Calculated properties

Formula, Symmetry, Case, Method, Remark, Result
gaseous Zn(GeH3)Cl, -, name: chloro(germyl)zinc, ωB97X-D3(BJ), -, R_Zn–Ge 2.364 Å; R_Zn–Cl 2.114 Å; angle subtended at Zn by Cl and Ge 180 deg
hydrogen-passivated Si(100)-2×1 surface with one hydrogen atom on each dimer atom, -, "etch step (*Si)2(*SiH)SnH + F2(g) → (*Si)(*SiH)SnHF + *SiF (F2 breaking the Sn-Si back bond; Sn in place of the reacting Si atom), 1.18 nm² surface cell", HSE06-D3(BJ)//r²SCAN+rVV10, not checked against measurements, ΔE (separated reactants → product) -5.89 eV
Zr₂Cd, I4/mmm, r2SCAN-relaxed structure, HSE06, -, areal ballistic conductance for transport normal to the (001) plane 0.386 ×10¹⁵ S/m²; areal ballistic conductance for transport normal to the (100) plane 0.505 ×10¹⁵ S/m²; areal ballistic conductance for transport normal to the (110) plane 0.560 ×10¹⁵ S/m²; areal ballistic conductance for transport normal to the (101) plane 0.505 ×10¹⁵ S/m²; areal ballistic conductance for transport normal to the (111) plane 0.560 ×10¹⁵ S/m²
"EtOH adsorbed on hydroxylated α-Al2O3(0001), with 15.3 bridging OH per nm²", -, molecularly adsorbed at 0.73 per nm², RPBE-D3//r²SCAN+rVV10, not checked against measurements, adsorption energy E_ads (negative = exothermic) -0.72 eV
"hydroxylated monoclinic HfO2(-111), with 2.3 terminal OH and 2.3 bridging OH per nm²", -, "C atom (in C9H17HfN2O3; bonded to 3 H and N; one of 3 alike) of the adsorbed product of the step O-Hf(C5H5)(NMe2)2* + O3 → O-Hf(C5H5)(NMe2)(NMeCH2-OOOH)* (earlier: HfCp(NMe2)3 binds at O-H and loses NMe2 as HNMe2), coverage 0.76 per nm²", PBEsol ΔSCF on r²SCAN+rVV10 geometries, "its lab check passed, but had no case like this; the product may have lower forms", "C 1s core ionization energy (relative to the vacuum level of the surface with no adsorbate, calibrated using one experimental peak) 290.19 eV"
interstitial-type O defect near the boundary of non-crystalline Al₂O₃ on non-crystalline InGaZnO₄, -, "0.8 Å into the amorphous InGaZnO4 from interface 1, bonded to 1 O at charge +2, bonded to 1 Al + 1 Ga + 1 Zn at charge -2", TASK, one site in one model; includes a wider rearrangement of the stack; the defect moves or rebonds away from this site; not converged with the cell's size; the same calculation in HSE06 missed its lab check, U_eff (q = 0) -0.73 eV; U_eff (q = -1) -0.09 eV
4H-SiC, -, "titanium–vacancy complex (Ti(Si)–V(C)), hk configuration, C(h) and Si(k) sites, total magnetic moment 1 μ_B for q = +1 and 0 μ_B for q = 0", r²SCAN + one-dimensional multiphonon theory with HSE06 coupling, "the spin is unsure; a lower electronic state was found; such values missed their lab check badly, and real capture can be far faster", "direct multiphonon-emission cross section for valence-band hole capture at 300 K, q = 0 4.6e-18 cm²"
C₂H₆/a-SiO₂ with 4.1 surface OH groups per nm², -, molecularly adsorbed at 0.69 per nm², r²SCAN+rVV10, "one small patch, and a learned potential made the glass; the surface is metastable, as it has a lower form", minimum non-bonding separation of adsorbate C from surface H 2.37 Å; maximum adsorption-induced C–H bond length change 0.004 Å; largest change in C-C bond length on adsorption 0.003 Å
bare (0001) face of ruthenium, -, "aniline adsorbed, 1.01 nm² supercell", r²SCAN+rVV10, -, "shortest adsorbate–surface C–Ru distance (C of the adsorbate, Ru of the surface) 2.15 Å; shortest adsorbate–surface N–Ru distance (N of the adsorbate, Ru of the surface) 2.21 Å; maximum C–C bond elongation in the adsorbed molecule relative to the free molecule 4 %; adsorbate net charge from Bader analysis -0.29 e"
CCHC/Ir(111), -, -, rev-vdW-DF2, -, q_Bader(ads) -0.66 e; adsorption-induced work function shift Δφ for a surface area of 1.03 nm² per adsorbate -0.34 eV; highest adsorbate normal-mode frequency (harmonic approximation) 3066 cm⁻¹
a-In-Ga-O (cation ratio In:Ga = 1:2), -, "O atom (bonded to 3 Ga at 1.84 to 1.88 Å), quenched, defect-free, sample ID 1", r²SCAN, such values missed their lab check; a learned potential made the glass, ¹⁷O QCC (C_Q) 6.04 MHz; EFG asymmetry parameter η 0.22
non-crystalline In–Ga–Zn oxide with [In]:[Ga]:[Zn] = 3:1:2, -, "In atom (bonded to 4 O; to 5 O without the defect; 2.14 Å from the defect) at an O vacancy (charge 0; the missing O was bonded to 4 In; nearest metals In at 1.7 Å, In at 2.1 Å, In at 2.2 Å, In at 2.4 Å and Ga at 3.4 Å)", r²SCAN, "such values missed their lab check, which had only other elements; a learned potential made the glass; includes a lasting rearrangement of the glass", ¹¹⁵In quadrupolar coupling constant C_Q 191 MHz; EFG asymmetry parameter η 0.80
diamond-cubic Ge, Fd-3m, Te on Ge's site, r²SCAN, -, tellurium Bader net charge at a total defect charge of +2 -0.25 e; tellurium Bader net charge at a total defect charge of +1 -0.21 e; tellurium Bader net charge at a total defect charge of 0 -0.20 e
gas-phase reaction In(acac) → In + acac, -, acac: acetylacetonato, CCSD(T)//PBE0-D3(BJ), not checked against measurements; spin-orbit coupling is treated only roughly, reaction enthalpy for bond cleavage at 298 K 371.7 kJ/mol
diamond (C), -, "gallium substitutional, lowest-energy configuration for each charge state", DD-r²SCAN, -, (0/−) defect level above the top of the valence band 1.13 eV; pressure coefficient of the energy separation from the VBM up to the (0/-1) level 1 meV/GPa; d[EC − ε(0/-1)]/dP 5 meV/GPa
wurtzite Al0.75Sc0.25N with La on 4.17% of the cation sites, -, "stress-free, one quasi-random Al34Sc12La2N48 cell, single domain", r²SCAN, the same calculation in r2SCAN+rVV10 missed its lab check, "d33 12.6 pm/V; d31 -4.9 pm/V; d15 -3.8 pm/V; clamped-film piezoelectric coefficient d33,f along c 7.84 pm/V"
"V/1H-MoS₂ monolayer with one upper-face S monovacancy (one V atom, no substrate)", -, -, rev-vdW-DF2 on r²SCAN+rVV10 geometries, not checked against measurements, "penetration barrier from above, relative to the landing site 3.10 eV; Ea for penetration of the sheet from below, from the landing site 1.57 eV"
process HfCl₃(NC₄H₈)(g) + e⁻ → HfCl₂(NC₄H₈)(g) + Cl⁺(g) + 2e⁻, -, ligand: pyrrolidino, r²SCAN-D4//ωB97X-D3(BJ), not checked against measurements, 0 K thermochemical limit for the reaction 18.33 eV
GaN, -, "potassium substituting for gallium, spin state with total moment 0 μB for defect charge +2 and 1 μB for defect charge +1", HSE06, the spin is unsure; may be a broken-symmetry spin state, ΔQ (+2/+1) 2.31 amu^½ Å; maximum displacement of any atom between the q = +2 and q = +1 geometries 0.19 Å
the first transition state in the aqueous oxidation of the Si-Ge bond of SiH(GeH3)2-GeH3 (a cluster model of SiGe) by HO2⁻, -, "3 further explicit waters, etchant at 1 mol/L, multistep oxidation; at this point: Si-O forms", ωB97M-V/SMD//B3LYP-D4, -, Wiberg bond index of the Si–Ge bond to the leaving group 0.97; q_IAO(central Si) 0.24 e; net atomic charge of the leaving Ge from IAO population analysis 0.23 e; Si-O Wiberg bond order (forming bond) 0.17
amorphous InGaZnO4, -, "O atom (bonded to 2 In and 2 Zn; 3.58 Å from the defect) at an O vacancy (charge 0; the missing O was bonded to 2 Ga and 2 Zn; nearest metals Ga at 1.4 Å, Zn at 1.6 Å, Zn at 2.3 Å, Ga at 2.4 Å and Zn at 3.5 Å)", r²SCAN, not checked against measurements; a learned potential made the glass; with the core hole its sign may differ, "initial-state contribution to the O 1s binding energy shift from the average over O atoms in the defect-free film 0.09 eV; O 1s binding energy shift in the initial-state approximation, relative to the same atom without the defect 0.03 eV"
surface step SiCl₃F(ads) → SiCl₃(ads) + F(ads) on CsCl-structured RuSi(110) with mixed Ru/Si termination, -, -, harmonic transition-state theory on optB88-vdW//rev-vdW-DF2, "the same calculation in rev-vdW-DF2 missed its lab check on barriers; the path may rise further; only an estimate, as no saddle converged", "200 °C forward rate constant, log10(k/s⁻¹) 3.7; 300 °C forward rate constant, log10(k/s⁻¹) 5.2; 400 °C forward rate constant, log10(k/s⁻¹) 6.2; log10 of the backward rate constant in site⁻¹ s⁻¹ at 300 °C and unit coverages -0.6; log10 of the fraction of gas-phase collisions with the surface that lead to reaction at 300 °C -6.9"
the reaction CH2CH(CH2)O* + O* → CH2CH(CH)O* + OH* on Mo(321), -, -, RPBE//rev-vdW-DF2, -, E_act vs. separately adsorbed reactants 2.17 eV
polar orthorhombic (Pca21) Hf0.5Zr0.5O2 with Sc on 6.25% of the cation sites and compensating vacancies on 1.56% of the O sites, -, "clamped to the polar phase's (001) plane at 0% biaxial strain, in its own lowest orientation, one quasi-random Hf15Zr15Sc2O63 cell", r²SCAN+rVV10, -, ECN of Sc 6.2; average bond distance of Sc to its bonded neighbors 2.137 Å; ECN of Hf 6.7; average bond distance of Hf to its bonded neighbors 2.129 Å; ECN of Zr 6.7; average bond distance of Zr to its bonded neighbors 2.142 Å
reaction Pt(Cp)* → Pt* + (Cp)* on Si-terminated PtSi(011) (axes b < a < c), -, -, harmonic transition-state theory on optB88-vdW//rev-vdW-DF2, the same calculation in rev-vdW-DF2 missed its lab check on barriers; the saddle has no imaginary mode on a rigid slab, "200 °C forward rate constant, log10(k/s⁻¹) 7.7; 300 °C forward rate constant, log10(k/s⁻¹) 8.8; 400 °C forward rate constant, log10(k/s⁻¹) 9.6; log10 of the backward rate constant in site⁻¹ s⁻¹ at 300 °C and unit coverages 12.2"
rutile TiO2 with 1 Ge for Ti in 8 formula units, -, "(110) film clamped to the lattice of RuO2, space group Cm, the ideal rutile cell's axes a ≤ b, single domain at 0 K and fixed strain", r²SCAN+rVV10 with PBEsol's Born charges and ε∞, "this method missed its lab check; a very soft mode makes the permittivity uncertain normal to the film; for one orientation of the dopants; the cell is polar, so this may be a frozen ferroelectric's response; undoped rutile TiO2 comes out much too soft", orientationally averaged static dielectric constant 251; total (electronic + ionic) out-of-plane dielectric constant 206; static dielectric constant ε0 in the a direction 220; static dielectric constant along b 220; total (ionic + electronic) dielectric constant in the c direction 313
amorphous Al₂SiO₅ network, -, "one N2 molecule, guest stationary in the most stable position of one cell, its centre 2.71 Å from the nearest atom of the empty glass, nearest guest–host pair N–Al at 2.34 Å", r²SCAN+rVV10, a learned potential made the glass, overall charge on the molecule by Bader partitioning -0.04 e; intramolecular bond distance 1.111 Å; largest shift in position of a host atom 0.09 Å; glass deformation energy E_def 0.10 eV
splitting of CCCCC* into CCC* + C2* on the mixed aluminum/iridium-terminated IrAl(110) surface, -, -, r²SCAN+rVV10//rev-vdW-DF2, the same calculation in rev-vdW-DF2 missed its lab check, activation energy (Ea) relative to the adsorbed reactant state 1.20 eV
polar orthorhombic (Pca21) Hf0.5Zr0.5O2 with Ga on 12.5% of the cation sites and compensating vacancies on 3.12% of the O sites, -, "stress-free, one quasi-random Hf14Zr14Ga4O62 cell", LDA, not checked against measurements, lattice constant a 5.192 Å; lattice parameter b 4.975 Å; c-axis lattice parameter 5.014 Å
"a-Si₂N₂O slab carrying 1.7 NH₂, 3.4 OH and 3.4 NH per nm² of surface", -, "etch step (*NH)2(*O)SiF + H2O(g) → (*NH)(*O)SiF(OH) + *NH2 (H2O breaking the Si-N back bond), Si site with initial bond lengths Si–F 1.59 Å, Si–O 1.64 Å, Si–N 1.69 and 1.71 Å, 1.71 Å bond cleaved, 1.18 nm² cell", HSE06-D3(BJ)//r²SCAN+rVV10, "r2SCAN+rVV10 missed its lab check on barriers; its edge-sharing tetrahedra may be unusually reactive; one patch of a glass that a learned potential made; one site of one small amorphous model; the surface is metastable, as it has a lower form", forward barrier from the adsorbed state 1.45 eV; ΔETS vs. isolated reactants 0.92 eV; reverse barrier 1.83 eV
N on O's site in amorphous Ga-Zn oxide (Ga:Zn = 1:5), -, "charge -1, as a nitride ion, with N bonded to Zn at 1.83 Å, Zn at 1.96 Å, Zn at 1.98 Å, Zn at 1.99 Å", r²SCAN, a learned potential made the glass, harmonic wavenumber of the highest localised defect vibration (host immobilised) 672 cm⁻¹; net Bader charge of that nitrogen atom -1.48 e
gaseous CHBr2⁺, -, "singlet, cation of: dibromomethyl radical", ωB97X-D3(BJ), -, C partial atomic charge (Hirshfeld) 0.11 e; H partial atomic charge (Hirshfeld) 0.14 e; Hirshfeld charge on each Br atom 0.38 e